Calculated properties

1. dissociative (e,2e) reaction of gas-phase WO₂(NH₂)₂ leading to neutral WO(NH₂)₂ and the O⁺ ion: B2GP-PLYP-D3(BJ)//ωB97X-D3(BJ) (remark: not checked against measurements) thermochemical reaction threshold ΔE(0 K) 20.97 eV